{"compound": "BaMnSb2O8", "space_group": "C2/m", "method": "HSE06 hybrid DFT", "mean distance d_avg of the 4 nearest atoms from the Sb site [Å]": 1.884}
{"compound": "In3Ga4AlSb8", "space_group": "Pm", "method": "r2SCAN meta-GGA", "mean distance d_avg of the 4 nearest atoms from the Sb site [Å]": 2.731}
{"compound": "GaSbAl4N2P4", "space_group": "Cm", "method": "HSE06 hybrid DFT", "mean distance d_avg of the 4 nearest atoms from the Sb site [Å]": 2.527}
{"compound": "In3Ga2SbAs4", "space_group": "Cm", "method": "r2SCAN meta-GGA", "mean distance d_avg of the 4 nearest atoms from the Sb site [Å]": 2.742}
{"compound": "Ga4Al2N5Sb", "space_group": "Cm", "method": "r2SCAN meta-GGA", "mean distance d_avg of the 4 nearest atoms from the Sb site [Å]": 2.604}
{"compound": "In2AlSb2As", "space_group": "Cm", "method": "r2SCAN meta-GGA", "mean distance d_avg of the 4 nearest atoms from the Sb site [Å]": 2.769}
{"compound": "Ga6AlN2Sb5", "space_group": "Cm", "method": "r2SCAN meta-GGA", "mean distance d_avg of the 4 nearest atoms from the Sb site [Å]": 2.615}
{"compound": "In3GaAl2Sb5P", "space_group": "Cm", "method": "r2SCAN meta-GGA", "mean distance d_avg of the 4 nearest atoms from the Sb site [Å]": 2.738}
{"compound": "Al5Ga3Sb4As4", "space_group": "Cm", "method": "r2SCAN meta-GGA", "mean distance d_avg of the 4 nearest atoms from the Sb site [Å]": 2.659}